DFT results

When a vacant aluminum site in theta-aluminium oxide (charge +1, spin 1, on the Al site with 4 O at a mean 1.77 Å, about C1 symmetry, nucleus: O with 4 Al at 1.81 to 2.03 Å, 2.65 Å from the atom with the most spin) is calculated with DD-PBE0 on HSE06 geometries (remark: the state is in doubt), the isotropic hyperfine parameter a for ¹⁷O is -3.47 MHz, the ¹⁷O dipolar hyperfine coupling T (A∥ = a_iso + 2T) is -2.34 MHz, the C_Q(¹⁷O) is -1.11 MHz and the net unpaired spin inside the atomic Voronoi polyhedron is 0.024 electrons.